Computed values

formula & system & method & remark & log10 of the first-order rate constant in s⁻¹ for barrier crossing from the adsorbed state at 300 °C & log10 of the first-order rate constant in s⁻¹ for barrier crossing from the adsorbed state at 400 °C \\
\hline
(101) surface of α-cristobalite SiO2 with 4.9 Q³ silanols per nm² & reaction O-Si(OEt)3* + H2O2 → O-Si(OEt)2(OOH)* + EtOH (co-reactant's ligand exchange; following O-H* + Si(OEt)4 → O-Si(OEt)3* + EtOH; the grafted Si is bonded to one O of the surface), simulation cell of area 1.63 nm² & transition-state theory on rev-vdW-DF2//r2SCAN+rVV10 & r2SCAN+rVV10 missed its lab check on barriers; a lower path may exist & 2.8 & 4.2 \\